First-principles data

We ran rev-vdW-DF2 on O3 adsorbed on Ru(0001) precovered with 5.9 CH3 per nm² (1.02 nm² cell) (remark: includes a transfer of charge that depends on the cell, and is probably overstated; an adsorbed state may be short-lived; only a state on top of the layer, and a chemisorbed one may have been missed; it may split as it lands) and found that its net Bader charge on the adsorbate is -0.55 e, its work function change on adsorption is 1.26 eV and its highest harmonic wavenumber of the adsorbate is 1030 cm-1.
We ran rev-vdW-DF2 on SiH3 adsorbed on Si-terminated IrSi(011) (axes b < a < c) precovered with 2.5 CH2CHCH2 per nm² (lateral cell area: 1.57 nm²) and found that its net Bader charge on the adsorbate is 0.51 e, its work function change on adsorption is -0.01 eV and its highest harmonic wavenumber of the adsorbate is 2106 cm-1.
When HCO* on Ir(100) is calculated with rev-vdW-DF2, the net Bader charge on the adsorbate is -0.58 e, the work function change on adsorption (one adsorbate per 1.19 nm²) is -0.18 eV and the highest harmonic wavenumber of the adsorbate is 2954 cm-1.
When ZrCp(NMe2)3 adsorbed on bare NiSi(010), in the setting Pnma, whose b is the shortest axis (coverage 0.44 × 10¹⁴ cm⁻², molecular state) is calculated with r2SCAN+rVV10 (remark: partly dissociated, with a bond stretched by over 18%; the thin slab distorts; the surface is metastable, as it has a lower form), the net Bader charge on the adsorbate is -0.42 e.
We ran r2SCAN+rVV10 on MeNH2 adsorbed on bare monoclinic HfO2(-111) (coverage 0.76 × 10¹⁴ cm⁻², molecular state) and found that its net Bader charge on the adsorbate is 0.07 e and its vacuum level shift on adsorption is -0.60 eV.
When SiHCl₂ adsorbed on Si-terminated NiSi₂(111) precovered with 15.6 Ni per nm² (lateral cell area: 1.15 nm²) is calculated with rev-vdW-DF2, the net Bader charge on the adsorbate is -0.08 e, the work function change on adsorption is -0.07 eV and the highest harmonic wavenumber of the adsorbate is 1517 cm-1.
When CH₃CH₂I(ads) on F-precovered Rh(111) with an F areal density of 9.9 × 10^14 cm⁻² (lateral cell area: 1.01 nm²) is calculated with rev-vdW-DF2, the net Bader charge on the adsorbate is 0.61 e, the work function change on adsorption is -1.76 eV and the highest harmonic wavenumber of the adsorbate is 3077 cm-1.
We ran r2SCAN+rVV10 on SiHCl₃ on Ge(100)-(2×1) bearing an OH–H pair on every dimer in the same-side (non-alternating) arrangement along the row (coverage 0.78 × 10¹⁴ cm⁻², molecular state) (remark: at best metastable, as a reacted form is lower in r2SCAN+rVV10) and found that its net Bader charge on the adsorbate is -0.02 e and its vacuum level shift on adsorption is 0.65 eV.
We ran rev-vdW-DF2 on adsorbed atomic Cl on Al/Co-terminated, (110)-oriented CoAl predosed with P to a coverage of 5.5 × 10¹⁴ atoms/cm² (lateral cell area: 0.91 nm²) and found that its net Bader charge on the adsorbate is -0.63 e, its work function change on adsorption is -0.09 eV and its highest harmonic wavenumber of the adsorbate is 224 cm-1.
When PH3 adsorbed on chlorinated α-Al2O3(0001), with 5.1 terminal Cl and 5.1 bridging OH per nm² (coverage 0.73 per nm², intact) is calculated with r2SCAN+rVV10, the net Bader charge on the adsorbate is 0.08 e and the vacuum level shift on adsorption is -0.44 eV.